| formula | space group | case | functional | result |
|---|---|---|---|---|
| K2HfTeO6 | No. 225 | +1.2% uniaxial strain along [001] | r2SCAN-L | cell volume per atom 13.0 Å³/atom |
| magnesium selenate | No. 82 | - | hybrid DFT (HSE06) | calculated band gap Eg 6.33 eV |